Simulation summary

compound & case & functional & remark & Fermi-referenced Ru 3d5/2 XPS binding energy calibrated to a single measured peak [eV] & Ru 3d5/2 BE shift from the substrate signal [eV] \\
\hline
bare Ru(0001) & surface Ru atom (bonded to 9 Ru, and to O of the adsorbate; level with the adsorbate-free surface's top heavy atom; one of 2 alike) beside reacted Cr(CO)6 (split into C4CrO4 (on Ru) and 2 × CO (on Ru)), coverage 0.99 per nm² & PBEsol ΔSCF on r2SCAN+rVV10 geometries & its lab check passed, but had no case like this; other products may be lower & 279.81 & -0.18 \\